Calculated properties

free-standing (001) slab of polar orthorhombic (Pca21) ZrO2 with 6 cation layers, 1 Sn_Zr per 1×2 surface cell (53 Å²) in cation layer 1 from the P− surface, 2 × (OH⁻ on P+, H⁺ on P−) adsorbed per cell, polar axis ∥ [001]
functional: one-shot HSE06 on r2SCAN+rVV10 orbitals and geometries
remark: the same calculation in r2SCAN+rVV10 missed its lab check
segregation energy from the film's middle (negative if favorable): -0.226 eV per Sn